DFT results

formula	space group	system	theory	remark	result
C3GaNSi3	Pm	-	AM05	-	calculated band gap 2.54 eV
Pt5Rh	Cmmm	(010) biaxial strain, ε = -1.5%	MACE-MPA-0 (machine-learned potential)	without LO-TO splitting	highest zone-center phonon 196 cm-1
ordered Mg0.4Cd0.6Se0.4Te0.6	Imm2	-	HSE06	-	calculated band gap 1.91 eV
Nb5Ru3	P4/mmm	-	PBEsol	without LO-TO splitting	highest zone-center phonon 235 cm-1
CGaTi2	R-3m	-	PBEsol	-	elastic Debye temperature 592.3 K
GaK2LuO4	P2/m	in the unit cell of K2LuInO4	HSE06	-	calculated smallest direct gap 3.697 eV
Al2Ir3Mn3Ta3Tl	Imm2	(001) biaxial strain, ε = -1.5%	PET-OMat-S (machine-learned potential)	-	energy relative to the unstrained cell 7.576 meV/atom; mean in-plane stress, positive in tension -5.361 GPa
ordered AgGe0.5Si0.5Se2	Fmm2	-	HSE06	-	formation energy -0.30 eV/atom